First-principles data

GGA-PBEsol gives a neutral vacancy on the zinc sublattice in cubic zinc polonide (F-43m) (supercell size: 32 atoms, chemical potential limit: Po-rich) a formation energy of 0.86 eV.
BEEF-vdW gives a neutral vacancy on the iron sublattice (site 5 of 5) in tetragonal iron aluminum silicide (Fe14AlSi) (P4/mmm) (32-atom host supercell, chemical potentials taken from the elemental phases) (remark: doubtful: it includes the strain energy of another functional's geometry) a formation energy of 1.77 eV.
TM predicts that a neutral vacancy on the zirconium sublattice in tetragonal Zr-Zn-Ga compound Zr4ZnGa (P4/mcc) (24-atom host supercell, chemical potentials taken from the elemental phases) (remark: doubtful: it includes the strain energy of another functional's geometry) has a formation energy of 3.69 eV.
r2SCAN+SOC predicts that a neutral Pd interstitial in Pd5HgSe (P4/mmm) (28-atom cell, from the pure elements) has a formation energy of 1.34 eV.
GAM predicts that neutral antisite palladium on the copper sublattice (next to 4 Cu and 8 Pt) in tetragonal Pt-Pd-Cu compound Pt2PdCu3 (P4/mmm) (54-atom host supercell, chemical potentials taken from the elemental phases) (remark: doubtful: it includes the strain energy of another functional's geometry) has a formation energy of 0.62 eV.
HSE gives a neutral nitrogen interstitial in triclinic scandium hafnium nitride (ScHf5N5) (P-1) (33-atom host supercell, chemical potentials taken from the elemental phases) (remark: doubtful: it includes the strain energy of another functional's geometry) a formation energy of -3.56 eV.
GGA-PBEsol predicts that neutral antisite indium on the antimony sublattice (site 2 of 3) in trigonal AlIn5As3Sb3 (P3m1) (36-atom host supercell, chemical potentials taken from the elemental phases) has a formation energy of 1.29 eV.
r²SCAN predicts that a neutral vacancy on the hafnium sublattice (site 3 of 3) in trigonal hafnium niobium aluminum carbide (Hf3NbAl2C2) (P3m1) (32-atom host supercell, chemical potentials taken from the elemental phases) has a formation energy of 5.98 eV.
PET-OMat-S (machine-learned potential) predicts that a neutral Cl vacancy in Rb5H3Cl2 (C2/m) (30-atom cell, from the pure elements) has a formation energy of 4.58 eV.
HSE predicts that neutral antisite barium on the yttrium sublattice in hexagonal barium yttrium zinc germanide (BaYZn2Ge2) (P6_3/mmc) (36-atom host supercell, chemical potentials taken from the elemental phases) (remark: doubtful: it includes the strain energy of another functional's geometry) has a formation energy of 1.36 eV.
optB88-vdW predicts that a neutral vacancy on the selenium sublattice (site 3 of 3) in monoclinic Ga2SeS (Cm) (36-atom host supercell, chemical potentials taken from the elemental phases) (remark: doubtful: it includes the strain energy of another functional's geometry) has a formation energy of 2.19 eV.
HSE gives a neutral La-on-In antisite in LaAg3In2 (P63/mmc) (36-atom cell, from the pure elements) (remark: doubtful: it includes the strain energy of another functional's geometry) a formation energy of 0.84 eV.
r²SCAN gives a neutral Pd-on-Te antisite in TaPd6Te (P4/mmm) (32-atom cell, from the pure elements) a formation energy of 0.16 eV.
GGA-PBEsol predicts that a neutral vacancy on the cadmium sublattice (site 1 of 2) in rhombohedral magnesium cadmium zinc selenide (MgCd2Zn2Se5) (R3m) (40-atom host supercell, chemical potentials taken from the elemental phases) has a formation energy of 3.06 eV.
PET-OMat-S+D3(BJ) (machine-learned potential) predicts that a neutral vacancy on the scandium sublattice in orthorhombic yttrium scandium indium nitride (YSc2InN4) (Pmmm) (32-atom host supercell, chemical potentials taken from the elemental phases) has a formation energy of 8.75 eV.
PET-OMAD-S (machine-learned potential) gives a neutral Au vacancy in Ba3SrAu4 (Im-3m) (32-atom cell, from the pure elements) a formation energy of 1.07 eV.